First-principles data

non-crystalline SiO₂ with 4.1 surface OH groups per square nanometer, reaction O-H* + NiCp2 → O-Ni(C5H5)* + CpH (NiCp2 = bis(cyclopentadienyl)nickel) at a full inhibitor layer of (dimethylamino)trimethylsilane (bound by SiMe3(NMe2) + H* → SiC3H9* + C2H7N; 2.8 per nm²), 1.45 nm² periodic slab model
functional: r2SCAN+rVV10
remark: one patch of a glass that a learned potential made; the slab has a lower form
reacting H-C distance at the transition state: 1.39 Å
reacting Ni-O distance at the transition state: 2.09 Å
reacting O-H distance at the transition state: 1.25 Å
reacting Ni-C distance at the transition state (shortest of 5): 2.25 Å
reacting Ni-C distance at the transition state (longest of 5): 3.59 Å